crystal & system & theory & remark & valence band maximum below the vacuum level [eV] \\
\hline
Bi2SeTe2 & sheet & PBEsol & - & 5.4 \\
Mo$_3$S$_4$Se$_2$ & 2D sheet & HSE06 & doubtful & 5.9 \\
GeSSe & 2D sheet, at the lattice parameters of SnSSe & PBEsol & doubtful & 6.3 \\
WMoSe4 & sheet & HSE06 & - & 5.6 \\
Sn$_2$SSe$_3$ & 2D sheet & r2SCAN & doubtful & 6.4 \\
aluminum monoselenide (AlSe) & 2D sheet, +0.75% uniaxial strain along the shortest lattice vector & PBEsol+D3(BJ) & - & 5.1 \\
Al$_6$TeSe$_3$S$_2$ & 2D sheet & HSE06@PBE & doubtful & 6.4 \\
CaHgCl$_4$ (calcium mercury chloride) & 2D sheet & rSCAN & - & 8.1 \\
PbSnS$_2$ (lead tin sulfide) & 2D sheet, -0.75% in-plane biaxial strain & PBE & doubtful & 4.7 \\
BiSbSTe$_2$ & 2D sheet & LDA & doubtful & 5.1 \\
SnZrF6 & sheet, +0.5% biaxial strain in its plane & HSE06@PBE & - & 7.8 \\
Ge$_2$NI & 2D sheet & HSE06@PBE & - & 5.5 \\
Cd$_2$AsCl & 2D sheet & rSCAN & doubtful & 4.5 \\
AlBAs$_2$ & 2D sheet & RPBE+D3 & - & 5.0 \\
Ga$_2$SeS & 2D sheet & PW91 & doubtful & 5.9 \\
GeBi$_2$Te$_4$ & 2D sheet & LDA & - & 5.3 \\